DFT results

## NiSi₂ [Fm3̄m], point defect Taᵢ
r2SCAN meta-GGA results
Bader charge of Ta: 0.81 e
magnetic moment of Ta: 0 μB
relaxation volume: 18.1 Å³
shortest Ta-Si distance: 2.50 Å
shortest Ta-Ni distance: 2.80 Å

## pristine Ta(110), surface Ta atom (bonded to H and 10 Ta, and to C and Al of the adsorbate; 0.1 Å above the adsorbate-free surface's top heavy atom) beside reacted AlMe2Cl (split into C2H5Al (on Ta), H (on Ta) and Cl (on Ta)), coverage 0.81 per nm²
r2SCAN on r2SCAN+rVV10 geometries results
remark: other products may be lower
Bader charge of Ta (ground state): 0.34 e
Bader charge of Ta (with the core hole, counting its charge): -0.45 e

## 2H-WSe₂ [P6₃/mmc], Cl_Se-Ta_W associate, 2H polytype, at the measured lattice, charge 0, atom: Ta with 1 Cl at 2.50 Å and 5 Se at 2.54 to 2.56 Å, part of the defect
r2SCAN meta-GGA results
Bader charge of Ta (ground state): 1.53 e

## bare, distorted (100) surface of cubic TaN, surface Ta atom (bonded to 5 N, and to C of the adsorbate; 0.5 Å below the adsorbate-free surface's top heavy atom; one of 4 alike) beside intact adsorbed MgCp2, coverage 0.65 per nm²
r2SCAN on r2SCAN+rVV10 geometries results
remark: the thin slab distorts; the surface is metastable, as it has a lower form; partly dissociated, with a bond stretched by over 18%
Bader charge of Ta (ground state): 1.92 e
Bader charge of Ta (with the core hole, counting its charge): 1.41 e
range of the initial-state Ta 4f7/2 shifts over the like atoms (highest less lowest): 0.22 eV